Simulation summary

formula	system	method	remark	result
gas-phase oxidative addition Ru(acac)2(CO) + N2H4 → Ru(acac)2(NH2)2(CO)	acac: acetylacetonate	ωB97X-D3(BJ)	a species has a lower, rearranged form	net atomic charge of Ru in the product from Hirshfeld population analysis 0.64 e
a shorted capacitor of polar (Pca21) Hf0.5Zr0.5O2 (111) between Ru(0001) electrodes	6 cation planes thick, ordered alloy, hcp Ru strained to fit the film, abrupt single-domain model, polarization counted from cubic fluorite, with Zn in place of all the outermost cations and 1 O removed for each outermost cation at its top interface, polarized away from the top interface	RPBE on r2SCAN+rVV10 geometries	not checked against measurements	electric field across the film thickness (negative when opposing the polarisation) -6.3 MV/cm
initial complex formed between In(CH3)(NH2)2 and NH3 in the gas phase before protolytic cleavage to In(NH2)3 and CH4	spin singlet	ωB97M-V//ωB97X-D3(BJ)	not checked against measurements	enthalpy change from the free reactants at 298 K -64.3 kJ/mol
amorphous In-Zn oxide (In:Zn = 1:5)	Zn atom (bonded to 4 O; 3.73 Å from the defect) at an O vacancy holding one H (charge +1; as H on metal; the missing O was bonded to 1 In and 3 Zn; nearest metals In at 2.0 Å, Zn at 2.1 Å, Zn at 2.3 Å, Zn at 3.1 Å and Zn at 3.2 Å)	r²SCAN	not checked against measurements; a learned potential made the glass; without the cell's charged background, about 0.2 eV higher per unit of positive charge; with the core hole its sign may differ	Zn 1s BE shift (initial state only) vs. mean Zn BE of the defect-free film 0.17 eV; initial-state zinc 1s core-electron binding energy minus that of the same atom without the defect -0.31 eV
encounter complex for gas-phase conversion of BBr(CH3)2 and Al(CH3)3 into B(CH3)3 and Al(CH3)2Br by ligand exchange	spin singlet	ωB97M-V//ωB97X-D3(BJ)	not checked against measurements	enthalpy change from the free reactants at 298 K -31.5 kJ/mol
In-Ga-Zn oxide (amorphous, 2:1:2 metal atomic ratio)	O atom (bonded to 1 In and 2 Zn; 3.58 Å from the defect) at an O vacancy holding one H (charge +1; as H on metal; the missing O was bonded to 2 In and 1 Zn; nearest metals In at 2.1 Å, Zn at 2.5 Å, Zn at 2.6 Å, In at 2.7 Å and Zn at 3.2 Å)	LAK on r2SCAN geometries	such values missed their lab check; a learned potential made the glass	¹⁷O NMR quadrupolar coupling parameter C_Q -4.19 MHz
a free-standing (011) film of 8 cation layers cut from monoclinic (P21/c) Hf0.5Zr0.5O2	Hf and Zr in alternate planes, with 3 NH3 taken up on each face per 38 Å² cell	r2SCAN+rVV10	not checked against measurements; sensitive to the arrangement of H; the k-mesh can miss a band edge	EA (bulk band edge, higher-vacuum-level surface) 0.19 eV; E_vac − E_CBM(bulk) at the face with the lower vacuum level 0.12 eV
zinc-blende gallium(III) arsenide	Be(Ga)–V(Ga) complex, total spin moment of 0 μB in the 0 charge state and 1 μB in the -1 charge state, with a metastable structure in the -1 charge state	r²SCAN	the same atoms are lower as another defect; the spin is unsure; may be a broken-symmetry spin state; such values missed their lab check	effective vibrational quantum ħΩ at charge 0 along the generalized coordinate Q between charge states 0 and -1 9 meV; ΔE_rel at q = -1, initial geometry q = 0 0.15 eV; S (q = -1, from the q = 0 geometry) 12; effective vibrational quantum ħΩ at charge -1 along the generalized coordinate Q between charge states 0 and -1 11 meV; photoluminescence linewidth at 0 K for recombination of a conduction-band electron with the defect in charge state 0 0.07 eV
reaction Ru(cod)(CO)3* → Ru(cod)(CO)2* + CO* on Ru(0001) precovered with 7.5 NH per nm²	1.59 nm² cell, cod: 1,5-cyclooctadiene	r2SCAN+rVV10//rev-vdW-DF2	the same calculation in rev-vdW-DF2 missed its lab check on clean surfaces' barriers; it may split as it lands; the layer has a lower arrangement that the search missed	transition-state energy relative to the adsorbed reactant 0.12 eV
Rh(CH2CHCH2)(CO)2* → Rh(CO)2* + CH2CHCH2* step on a mixed Al/Rh-terminated RhAl(110) slab carrying 2.0 co-adsorbed CH3CH(CH2)CH3 per nm²	supercell area of 1.01 nm²	harmonic transition-state theory on RPBE//rev-vdW-DF2	the layer rearranges into a higher form than its reference, and a lower one may exist; may be too fast, as any rise to the separated fragments isn't counted	base-10 logarithm of the forward reaction rate constant in s⁻¹ at 200 °C 7.9; base-10 logarithm of the forward reaction rate constant in s⁻¹ at 300 °C 8.9; base-10 logarithm of the forward reaction rate constant in s⁻¹ at 400 °C 9.6; log10(sr) at 300 °C, with sr the reactive sticking coefficient without blocking by the layer -3.7
low-cristobalite SiO2(101) (single-silanol coverage: 4.9 nm⁻²)	band of the torsion of OH bonded to Ta (the lower in wavenumber of 2 such; one mode per cell) at the reacting site before the step Ta-O-H* + HfCl4 → Ta-O-HfCl3* + HCl (earlier: TaCl5 binds at O-H and loses Cl as HCl, then H2O replaces the grafted group's Cl with OH, releasing HCl (four times)), 1.6 nm² surface cell	rev-vdW-DF2	such values missed their lab check in r2SCAN+rVV10; less sure, as it couples to atoms that were held	band position (harmonic approximation) 442 cm⁻¹
hydrogen interstitial (H_i) in amorphous In-Hf oxide with In:Hf = 5:1	-	HISS	a learned potential made the glass; not checked against measurements; some of its traps are shallow in r2SCAN, and may ionise in a larger cell	sample-to-sample standard deviation of the +1/-1 charge-state transition level, between the ground-state sites of each charge 0.19 eV
a-ZrO2 on a-Al2O3	Al atom (bonded to 4 O at 1.77 to 1.87 Å and 1 Al at 2.80 Å; 1.9 Å from the defect's centre; 3.8 Å into the amorphous Al2O3 from the interface) at an O vacancy (charge 0; 4.2 Å into the amorphous Al2O3 from the interface) in a stack	PBEsol ΔSCF on HSE06 geometries	atoms' shifts narrowly missed their lab check; one small model of the interface; the frozen core made Al's shifts 12% off in test molecules	Al 2p chemical shift from the average binding energy in the bulk-like region of the amorphous Al2O3 in the absence of the defect -0.49 eV; initial-state component of the Al 2p binding-energy shift, referenced to the average peak position inside the pristine a-Al2O3 -0.03 eV; final-state shift ΔEFS(Al 2p) vs. the mean line inside a-Al2O3 without the defect -0.46 eV
near-interface V_Ge at SiO2/relaxed Si0.25Ge0.75(001)	9.0 Å into Si0.25Ge0.75 from interface 2, local environment 3 Ge + 1 Si	HSE06	one site in one model	total spin moment in charge state 0 0.00 μB; shortest distance between neighbouring atoms across the vacancy, Si-Ge, charge state 0 3.06 Å
GeSe2 in the amorphous state	reaction Ge-Se + H2 → Ge-H + H-Se of one molecule with one Ge-Se bond, encounter complex before reaction at one typical 2.36 Å bond, first shell of attacked Ge: 4 Se, of departing Se: 2 Ge, angle at Se 102°	r2SCAN+rVV10	a learned potential made the glass	Ge(attacked)–Se(leaving) distance 2.37 Å; Ge–H distance (attacked atom to the molecule's attacking atom) 3.17 Å; r(attacking H···transferred H) 0.75 Å; internuclear distance r from the migrating H to the leaving-group Se 2.89 Å
HCOOH adsorbed on Rh(111) precovered with 1.9 (EtCp) per nm²	1.57 nm² cell	r2SCAN+rVV10//rev-vdW-DF2	the same calculation in rev-vdW-DF2 missed its lab check on clean surfaces; an adsorbed state may be short-lived; the slab's lower magnetic state isn't used; the clean surface's cell may differ in width	coverage-induced change in adsorption energy from the clean surface (positive if weaker) 0.10 eV
OH-containing amorphous SiO2 (OH/Si molar ratio 1/6, cell composition Si36O75H6)	reaction Si-O + HBr → Si-Br + H-O of one molecule with one Si-O bond, encounter complex before reaction at one typical 1.61 Å bond, first shell of attacked Si: 4 O, of departing O: 2 Si, angle at O 156°	r2SCAN+rVV10	the glass is a bond-switching model	net atomic charge on the attacked Si (Bader) 3.27 e; Bader charge of the leaving oxygen -1.64 e; atoms-in-molecules (AIM) net charge of the molecule's bromine -0.14 e; atoms-in-molecules (AIM) net charge of the transferred hydrogen 0.16 e
lone In adatom at a square-microfaceted A step on Re(0001)	-	transition-state theory on RPBE with r2SCAN+rVV10's prefactor	the same calculation in r2SCAN+rVV10 missed its lab check on barriers; the prefactor is assumed, and may be tenfold off	exchange rate per path for step descent at 25 °C 0.039 s⁻¹; exchange rate per path for step descent at 100 °C 20 s⁻¹; exchange rate per path for step descent at 250 °C 24000 s⁻¹; exchange rate per path for step descent at 400 °C 1.2e+06 s⁻¹
Ir(111) (clean surface)	I atom (bonded to Ti, and to 2 Ir of the surface; one of 2 alike) of intact adsorbed TiI4, θ = 0.98 nm⁻²	RPBE ΔSCF on r2SCAN+rVV10 geometries	not checked against measurements; partly dissociated, with a bond stretched by over 18%; at best metastable, as a reacted form is lower	core-level I 3d5/2 binding-energy shift (relative to I bonded to Ti in gaseous titanium tetraiodide, after adding the adsorbate-free surface's work function) -0.99 eV
AlH(CH3)2_ad → AlH(CH3)_ad + CH3_ad on I-precovered Al3Ti(110) (Al-term., 6.4 I_ad/nm²)	supercell area of 1.4 nm²	RPBE//rev-vdW-DF2	the layer has a lower arrangement that the search missed; the surface itself rearranges; counts from the reactant's rearranged layer; any barrier to entering the layer is left out	Ea,app (from the gas-phase reactant) 0.80 eV
C diffusion along the Σ13 (510)[001] symmetric tilt grain boundary in fcc Cu	-	r²SCAN	this method missed its lab check	substitutional C energy relative to the most stable C site there 0.70 eV; energy of interstitial C above the most favourable C configuration there 0.00 eV
gaseous VCl2(OSiMe3)	name: dichloro(trimethylsiloxo)vanadium	ωB97M-V//ωB97X-D3(BJ)	not checked against measurements	ionization energy (adiabatic) 8.38 eV
reaction Pt(MeCp)(CH3)3(g) + 9 HCOOH(g) → Pt(s) + 18 CO(g) + 17 H2(g)	-	ωB97M-V with measured sublimation enthalpies	this method missed its lab check	heat of reaction at 298 K (ΔH) 13.35 eV
reaction HfF4(CO)(g) → HfF4(g) + CO(g)	-	CCSD(T)//ωB97X-D3(BJ)	not checked against measurements	bond cleavage energy at 0 K 0.29 eV